hexagonal KCo2Al9(10-10) [P6/mmm], non-spin-polarized; r2SCAN; E_surf 1.22 J/m2
Ba3Bi2Zn2Sc2O5 [I4/mmm], (001) surface; r2SCAN (remark: may be polar); E_surf 0.78 J/m2
tetragonal CsSrRu2Rh2Ge2As2(001) [P-4m2]; r2SCAN; E_surf 0.33 J/m2
orthorhombic WO2(101); r²SCAN+U; E_surf 1.71 J/m2
orthorhombic CaIrIn4(111) [Pmma]; r2SCAN; E_surf 0.95 J/m2
orthorhombic Ti8SnO(110) [C222_1]; r2SCAN (remark: perhaps lowered by a distortion); E_surf 1.88 J/m2
hexagonal Co2Ge(10-12) [P6_3/mmc]; r2SCAN (remark: perhaps lowered by a distortion); E_surf 1.34 J/m2
Cu5ZnSe4 [P-4], (301) surface; r2SCAN; E_surf 0.39 J/m2
rhombohedral Zr6Ru6OsAl(07-72) [R-3]; r2SCAN; E_surf 2.56 J/m2
rhombohedral PtTi8As4Te8(0001) [R-3m]; r2SCAN; E_surf 0.18 J/m2
B23C18N23 [Cm], (010) surface; r2SCAN; E_surf 3.74 J/m2
ZnBe4Se5 [C2], (10-3) surface; r²SCAN+rVV10; E_surf 0.66 J/m2
triclinic La3YSi4O14(001) [P1]; r2SCAN; E_surf 0.88 J/m2
Hf2TiO6 [Pbca], (120) surface; r2SCAN; E_surf 1.58 J/m2
hexagonal Ta36AuSi17C18(0001) [P-6m2]; r2SCAN; E_surf 2.38 J/m2
orthorhombic AgTaS3(011) [Cmcm]; r²SCAN+rVV10; E_surf 0.50 J/m2
Sr3TeSe2 [Immm], (130) surface; r²SCAN+rVV10; E_surf 0.48 J/m2
orthorhombic BaBeGeO4(201) [Pna2_1]; r2SCAN; E_surf 0.89 J/m2
Mg2Si [Fm-3m], (331) surface; r2SCAN; E_surf 0.85 J/m2
tetragonal TaWTe(001) [P4/nmm]; r²SCAN+rVV10; E_surf 0.29 J/m2
monoclinic Bi2Ti4O11(110) [C2/m]; r2SCAN; E_surf 0.65 J/m2
rhombohedral Co4Ge(01-18) [R-3m]; r2SCAN; E_surf 1.86 J/m2
cubic Pm2Zr2O7(211) [Fd-3m]; r2SCAN; E_surf 1.82 J/m2
monoclinic Lu12Zr10GeSiO42(011) [Cm]; r2SCAN; E_surf 1.25 J/m2
monoclinic AlAsO4(11-1) [P2/c]; r²SCAN+rVV10; E_surf 1.48 J/m2
tetragonal BeCdSi2As4(110) [I-4]; r2SCAN; E_surf 0.74 J/m2
Y7Ga16Sb [Amm2], (213) surface; r2SCAN; E_surf 1.06 J/m2
AcVO4 [Pnma], (210) surface; r²SCAN+rVV10; E_surf 0.74 J/m2
orthorhombic NdAlO3(121) [Imma]; r2SCAN; E_surf 1.56 J/m2
hexagonal Mo5N3(20-21) [P6_3/mmc]; r2SCAN; E_surf 2.66 J/m2
ZrTaC2 [I41/amd], (001) surface; r2SCAN; E_surf 1.66 J/m2
rhombohedral Rh3RuO6(01-12) [R3]; r2SCAN (remark: may be polar); E_surf 1.57 J/m2